Calculated properties

compound	symmetry	system	theory	remark	result
MgMnRhPt	F-43m	(110) surface, 6.5 Å thin film	PBEsol	-	magnetic moment 1.1 μB per atom
LaOAt	-	neutral V(O) center in a sheet, relative to the pure elements, supercell of 24 atoms	HSE06	doubtful: it includes the strain energy of another functional's geometry	formation energy 6.6 eV
Pd₆In₃Sn₅	Cm	-	OFR2	doubtful: it includes the strain energy of another functional's geometry	formation energy -0.4 eV per atom
CdHgS2	I-42d	(110) surface, 6.2 Å film	PBEsol	-	surface energy 0.4 J/m²
AgCu₃	P4/mmm	-	PBEsol	-	volume 13 Å³ per atom
Zr₂TiNbN₄	P-6m2	(11-20) surface, 7.6 Å thin film	HSE06	-	work function 3.9 eV
Ca₈RhAg₂	C2/m	(100) surface, 8.7 Å thin film	r²SCAN	-	surface energy 0.6 J/m²
MgSc2Ir	P4/mmm	(110) surface, 13.2 Å film	TM	-	work function 3.6 eV
Ni2SnAs	Pmmn	In substituting for Sn, 1 in 8	optB88-vdW	-	density of states within about 0.4 eV of the Fermi level 0.531 states/eV per atom
CaMgP₂Se₆	-	neutral Mg(P) center in a sheet, 30 atoms per supercell	PBEsol	doubtful	work function 5.9 eV
YSc₆InN₈	C2/m	neutral In(Sc) center (site 1 of 3), relative to the pure elements, supercell of 32 atoms	MACE-MPA-0 (machine-learned potential)	-	formation energy 4.3 eV
SrPbCdO₂Cl₂	Cm	Se(Cl) center (next to 2 Cd and 2 Sr), 1/8 substitution	r²SCAN	-	net spin moment of the cell 1 μB; largest spin moment on one atom 0.355 μB
MnPt₃Cu	Cmcm	-	SevenNet-l3i5 (machine-learned potential)	not the ground state	shear modulus (Hill average) 77.62 GPa; Young's modulus (Hill average) 207.8 GPa; Poisson's ratio (Hill average) 0.339; longitudinal speed of sound in a polycrystal 4.382 km/s; transverse speed of sound in a polycrystal 2.164 km/s; elastic Debye temperature 299.4 K
CoI₃	R-3	-	MACE-MPA-0 (machine-learned potential)	doubtful: it includes the strain energy of another functional's geometry	formation energy -0.3 eV per atom
open-framework Si (Si24)	Cmcm	Ag substituting for Si (site 1 of 3), 2.78% Ag	TASK	doubtful	net spin moment of the cell 0.996 μB
WPt₅	R32	neutral Pt(W) center, 24-atom cell, Pt-rich growth conditions	SCAN	doubtful: it includes the strain energy of another functional's geometry	formation energy -0.1 eV
SrAgCu₂Sb₂	P-3m1	(10-10) surface, 7.6 Å thin film	HSE06	doubtful: it includes the strain energy of another functional's geometry	surface energy 0.7 J/m²
Bi₂SSeI₂	Pm	free-standing 2D crystal, 1L	LDA	-	calculated smallest direct gap 2.004 eV
TiMoS4	Cm	sheet, 2 layers	BEEF-vdW	-	ionization energy 6.5 eV
Cd2Hg2ZnS5	Cm	(010) surface, 4.1 Å film	HSE12s	-	ionization energy 6.5 eV
Ti₂S₃	R-3	-	GFN1-xTB (tight binding)	doubtful: it relaxed to a cell whose proportions differ from the given one's by over 8%	density of states within about 0.4 eV of the Fermi level 2.687 states/eV per atom
SnSi5N8	Pm	-	r²SCAN	-	electron effective mass 0.53 electron masses
Ta₅V₅Si₆	Amm2	neutral Nᵢ center, 32 atoms per supercell	optB88-vdW	-	density of states within about 0.4 eV of the Fermi level 0.633 states/eV per atom
ordered NbAs₀.₂₅P₀.₇₅	Pmm2	neutral V(Nb) center (site 6 of 6), 32 atoms per supercell	HSE06	-	calculated gap between filled and empty levels 0.000 eV
Te₂As₂S	R-3m	free-standing 2D crystal, 1L	PET-OMat-S+D3(BJ) (machine-learned potential)	-	formation energy 0.0 eV per atom
Cr₂Co₂NiPt₃	Fmmm	-	HSE06	doubtful: the cell isn't fully relaxed	formation energy -0.3 eV per atom
L10 AuCu	-	Co(Cu) center, 1/16 substitution	LDA	doubtful	spin polarisation near the Fermi level -28.27 %
Au₂Ag₃In₂	C2/m	(001) surface, 13.1 Å thin film	HSE06	doubtful: it includes the strain energy of another functional's geometry	surface energy 0.8 J/m²
2H-NbS2	P63/mmc	-	HSE12s	-	density of states within about 0.4 eV of the Fermi level 0.625 states/eV per atom
CuAl2-type FeGe₂	-	Re(Ge) center, 1/16 substitution	HSE06	doubtful: it includes the strain energy of another functional's geometry	substitution energy 1.5 eV
HfTaB4	P6/mmm	V substituting for Hf, 1 in 4	HSE06	-	substitution energy 0.9 eV
ordered In₀.₂₅Ga₀.₇₅P₀.₂₅Sb₀.₇₅	P1	-	r²SCAN	-	density of states within about 0.2 eV of the Fermi level 0.021 states/eV per atom